Within DFT (r2SCAN), CoPdAs (P4/nmm, #129) is found to have a C$_{11}$ of 242 GPa, a C$_{12}$ of 135 GPa, a C$_{13}$ of 131 GPa, a C$_{33}$ of 309 GPa, a C$_{44}$ of 41.4 GPa and a C$_{66}$ of 57.3 GPa.
CsKPdCl$_{6}$ (P312, #149) was studied in r²SCAN+rVV10, where its electron band mass equals 11.00 mₑ.
Cs$_{3}$Rb$_{2}$BaBr$_{6}$ (C2/m, #12) was studied in r²SCAN+rVV10, where its V/N equals 42.8 Å^3/atom.
Pa$_{2}$SI$_{8}$ (C2/m, #12) was studied in r²SCAN+rVV10, where its average Bader volume per Pa atom equals 20.7 Å³, its average Bader volume per S atom equals 34.6 Å³ and its average Bader volume per I atom equals 52.2 Å³.
C15H13ClNO2PSe (P-1) was studied in r²SCAN+rVV10, where its closest C–H contact distance equals 1.08 angstrom, its closest C–O contact distance equals 1.22 angstrom, its shortest C–C bond length equals 1.38 angstrom, its closest C–N contact distance equals 1.39 angstrom, its closest P–O contact distance equals 1.62 angstrom and its closest C–Cl contact distance equals 1.80 angstrom.
Within r²SCAN+rVV10, C$_{16}$H$_{13}$ClINO (P$\bar{1}$, #2) is found to have an electric field gradient V$_{zz}$ at O of -14.1 ×10²¹ V/m², an asymmetry parameter of the electric field gradient at O of 0.35, an absolute value of the nuclear quadrupole coupling constant of oxygen of 8.70 MHz, a highest NQR transition frequency for O of 2.55 MHz, an electric field gradient V$_{zz}$ at N of -9.80 ×10²¹ V/m² and an asymmetry parameter of the electric field gradient at N of 0.09.
Within DFT (r2SCAN), Ge3O4 (Pbam) is found to have an energy separation between the two highest valence bands of 0.05 eV.
BaNi(SeO$_{3}$)$_{2}$ (Pnma, #62) was studied in r²SCAN+U, where its conduction-band effective mass along b equals 1.7 mₑ and its electron m* (∥ a) equals 15 mₑ.
Zr$_{8}$RhPd$_{3}$ (P4/mmm, #123) was studied in DFT (r2SCAN), where its bulk modulus equals 132 GPa.
Within hybrid DFT (HSE06), C$_{14}$H$_{18}$N$_{3}$OP (Cmc2$_{1}$, #36) is found to have a calculated minimum vertical gap between the valence and conduction bands of 4.37 eV and a calculated E$_{gap}$ with SO coupling of 4.29 eV.
In$_{3}$NpCl$_{6}$ (P2$_{1}$/c, #14) was studied in r²SCAN+U, where its indium 5s occupation number per atom equals 1.9, its occupied In 5s band centre relative to the VBM equals -2.65 eV, its indium 5p occupation number per atom equals 0.7, its neptunium 6d occupation number per atom equals 1.6, its neptunium 5f occupation number per atom equals 4.2 and its occupied Np 5f band centre relative to the VBM equals -0.33 eV.
tripod kagome Gd$_{3}$Mg$_{2}$Sb$_{3}$O$_{14}$ was studied in DFT (r2SCAN), where its saturation magnetization equals 0.30 T.
Ca$_{8}$PdN$_{4}$ (F$\bar{4}$3m, #216) was studied in r²SCAN shifted to the HSE06 gap, where its α$_{direct}$ at λ = 589 nm equals 34 per μm and its ideal PCE at 0.5 μm absorber thickness (direct transitions only) equals 2.7 %.
Within r²SCAN+rVV10, Cs$_{2}$MnVS$_{4}$ (Fddd, #70) is found to have an absolute value of the nuclear quadrupole coupling constant of manganese of 32.3 MHz, a highest NQR transition frequency for Mn of 9.68 MHz, an electric field gradient V$_{zz}$ at V of -7.33 ×10²¹ V/m², an asymmetry parameter of the electric field gradient at V of 0.07, an absolute value of the nuclear quadrupole coupling constant of vanadium of 9.21 MHz and a highest NQR transition frequency for V of 1.97 MHz.
Within r²SCAN+rVV10, Tl$_{5}$YCl$_{8}$ (C2, #5) is found to have an electric field gradient V$_{zz}$ at Y of 6.02 ×10²¹ V/m² and an asymmetry parameter of the electric field gradient at Y of 0.43.
Within DFT (r2SCAN), ordered Sr$_{0.5}$Ca$_{0.5}$CuSb (P$\bar{3}$m1, #164) is found to have a C$_{11}$ of 139 GPa, a C$_{12}$ of 39.9 GPa, a C$_{13}$ of 25.7 GPa, a C$_{33}$ of 71.4 GPa, a C$_{44}$ of 32.5 GPa and a C$_{14}$ of 3.3 GPa.